DFT results

Zr5NbC5 [C2/m] was studied in DFT (r2SCAN), where its elastic modulus c44 equals 136 GPa, its elastic modulus c55 equals 148 GPa, its elastic modulus c66 equals 135 GPa, its elastic modulus c15 equals -3.1 GPa, its elastic modulus c25 equals 1.7 GPa and its elastic modulus c35 equals 2.1 GPa.
Within r²SCAN+rVV10, trigonal Sn₂As₂Te₅ [P3̄m1, no. 164] is found to have a calculated direct gap E_g^dir of 0.18 eV and a bandgap calculated with spin–orbit coupling (SOC) of 0.00 eV.
Within r²SCAN+rVV10, LaYAs2 [P4/mmm] is found to have an ε′(633 nm) of 8.5 and an imaginary part of the dielectric function at 633 nm of 9.0.
Within r²SCAN+U, monoclinic BaFePoO₆ [C2, no. 5] is found to have an effective valence band density of states (300 K) of 2.1e+20 per cm³, an energy offset ΔE to the next same-spin valence band of 0.83 eV and an absolute VBM↑–VBM↓ separation of 0.79 eV.